r²SCAN+rVV10 gives a gain peak (mostly the O-H stretch of hydrogen-bonded OH2 bonded to La) in the infrared difference spectrum (after less before, reacting groups only, field normal to the surface, 20 cm-1 line width) of the step La-O-H* + Hf(NMe2)4 → La-O-Hf(NMe2)3* + HNMe2 (earlier: LaCp3 binds at O-H and loses Cp as CpH, then H2O replaces the grafted group's Cp with OH, releasing CpH (twice)) on α-cristobalite SiO2(101) with a single-silanol density of 4.9 nm⁻² (1.6 nm² supercell) (remark: not checked against measurements; other bonds also changed, which the equation doesn't show; the product may have lower forms) an infrared intensity gained (per cell, as that of one line of the same height) of 310 km/mol.